First-principles data

DFT-r2SCAN run on BST50 [P4/mmm, tetragonal], (110) surface finished: E_surf = 1.25 J m⁻²
r²SCAN+U run on CuMgMnGaO4 [I-4] finished: shear modulus = 34 GPa, elastic modulus (E) = 93 GPa
r²SCAN+DMFT at 600 K with a fixed double counting, paramagnetic run on V2Ru3Si [P-3m1, trigonal], double counting: fixed, bands: r2scan, kelvin: 600 finished: DMFT bandgap E_g in the PM phase = 0.0 eV, DMFT mass enhancement 1/Z = 1.28, coefficient of the T-linear electronic heat capacity per formula unit in DMFT = 15.9 mJ/(mol K²), largest PM-state long-lived site magnetic moment along one axis calculated with DMFT = 0.30 μB, max. local √⟨m_z²⟩ (DMFT) = 1.83 μB
DFT-HSE06 run on LiFeAlH6 [R3, rhombohedral] finished: calculated energy band gap = 4.10 eV